Simulation summary

1. Ca₂Au₁₄In₅ (space group R3): DFT (r2SCAN) computed band-gap energy 0.00 eV
2. Hg7Te (space group P-4m2): r²SCAN+rVV10 E_f 0.03 eV atom⁻¹
3. Th₃SbN₃ (space group P4₂/mnm): DFT (r2SCAN) E_f -1.79 eV atom⁻¹
4. Pd₃SnGe₂(011) (space group Pnma), slab: large: RPBE E_ads(H) from RPBE 0.02 eV, ΔE_CO* (RPBE) -0.44 eV, RPBE adsorption energy of H relative to that of CO 0.46 eV
5. K₂ZnZrS₄ (space group Cm): DFT (r2SCAN) shear modulus μ 25 GPa, E-modulus 62 GPa
6. RhSiP(110) (space group Pmn2₁): DFT (r2SCAN) electron work function 4.97 eV
7. KTi₄O₃N₂ (space group P6̄m2): r²SCAN+rVV10 computed band-gap energy 0.00 eV
8. V₄SiSb₂(110) (space group I4/mcm), slab: large: learned potential, on a structure that it relaxed and DFT didn't machine-learning force field (MLFF) adsorption energy ΔE_ads of O at a geometry relaxed only with the MLFF -1.53 eV